First-principles data

Measurements on TlCl (Pm-3m) find a shear modulus of 9.3 GPa and a Young's modulus of 25 GPa. thallous chloride (TlCl) [Fm-3m, #225] was studied in PBEsol+SOC, where its modulus of rigidity (Hill average) equals 7.55 GPa, its VRH-averaged elastic modulus E equals 20.48 GPa, its elastic tensor component C11 equals 51.52 GPa, its elastic tensor component C12 equals 9.83 GPa and its elastic tensor component C44 equals 3.20 GPa.

Within PET-OMat-S (machine-learned potential), TiNbPt4Al2 [P4/mmm, #123] (remark: without LO-TO splitting) is found to have a highest Γ-point phonon frequency of 313 cm-1.